monoclinic BaAgCuSiTe4 (Cc)
functional: hybrid DFT (HSE06)
computed energy gap: 1.7 eV

orthorhombic NaInSn3Ge2 (P21212)
functional: HSEsol
computed energy gap: 0.5 eV

Mg5Zn2Se7 (P3m1)
functional: hybrid DFT (HSE06)
computed energy gap: 0.8 eV

tetragonal ordered Mg0.5Cd0.5Sn0.5Ge0.5P2 (I-4)
functional: hybrid DFT (HSE06)
computed energy gap: 2.0 eV

rhombohedral Cu6WO12 (R-3)
functional: DFT (r2SCAN)
computed energy gap: 0.1 eV

hexagonal Rh3SnGe2 (P-62m), no spin
functional: DFT (r2SCAN)
computed energy gap: 0.0 eV

CuSiPS (R3m)
functional: r²SCAN+rVV10
computed energy gap: 0.3 eV

trigonal Mg6Se7 (P-3m1)
functional: hybrid DFT (HSE06)
computed energy gap: 2.0 eV